First-principles data

We ran PBEsol on SrLa3 in Pm-3m and found that its vL (polycrystal) is 2.729 km/s, its polycrystalline shear wave velocity is 1.575 km/s and its θD from the mean sound velocity is 156.0 K.